HgAuSc (P4/mmm), at the lattice parameters of ScAuAg by optB88-vdW -> electronic density of states near the Fermi level (within about 0.2 eV) 0.478 states/eV per atom
Zn4SSeTe2 (C2/m) by r2SCAN meta-GGA -> mean atomic volume 20.5 Å^3/atom
Hg5Se4Te (R3m) by r2SCAN meta-GGA -> lattice constant a 4.436 Å, c 54.30 Å, theoretical density 7.788 g/cm^3, average nearest-neighbor distance 2.693 Å, shortest bond length from Te to its first coordination sphere 2.795 Å, maximum distance from Te to its first-shell neighbors 2.840 Å
Mn2CuGe (P4/mmm), spins up-up-down-down by SCAN+rVV10 (remark: doubtful) -> energy difference ΔE with respect to the FM-initialised solution -6.206 meV per Mn atom
Zn2OCl2 (Fddd), +1.5% uniaxial strain parallel to [001] by GGA-PBEsol -> E(ε) − E(0) 1.163 meV per atom, uniaxial stress σ (positive in tension) 1.472 GPa
NO2 (P21/c) by DFT-LDA (remark: doubtful) -> m_e* 3.85 m₀
TiPt2S3Se3 (P3m1) by vdW-DF-C09 -> mean atomic volume 19.7 Å^3/atom
BiSn3Rh6Sr (P-6m2) by PET-OMAD-S (machine-learned potential) -> arithmetic mean of the Voigt and Reuss shear moduli 49.04 GPa, Young's modulus (Voigt–Reuss–Hill average) 132.0 GPa, second-order elastic constant C11 202.8 GPa, second-order elastic constant C12 120.7 GPa, second-order elastic constant C13 110.5 GPa, second-order elastic constant C33 196.2 GPa
VTi4S6Se4 (P3m1), on the lattice of VSn4S6Se4 by rVV10 -> magnetic moment per atom 0.07 μB per atom
hemusite (MoSnCu6S8), at a pressure of 6 GPa by HSE06 hybrid DFT -> mean atomic volume 18.5 Å^3/atom
HfZr2Ge2 (P3m1) by r2SCAN meta-GGA -> theoretical density 7.483 g/cm^3, average nearest-neighbor distance 2.641 Å, lattice constant a 3.765 Å, c 18.30 Å, ⟨d_NN⟩ (Ge site, 6-fold coordination) 2.664 Å
Sn2Hg2Sr (P21/m) by PET-OMat-S (machine-learned potential) -> formation energy from the elements -0.32 eV atom⁻¹
UFe4Si4 (I4/m) by GGA-PBEsol (remark: not the ground state) -> formation energy from the elements -0.39 eV atom⁻¹
CeCu2Pb2 (I4/mmm) by HSE06 hybrid DFT -> magnetic moment per atom 0.20 μB per atom
Al2AgS4 (P-42m) by BLYP -> electronic density of states near the Fermi level (within about 0.2 eV) 0.702 states/eV per atom
Ni2IrRu7 (P3m1) by DFT-LDA -> computed band gap E_g 0.00 eV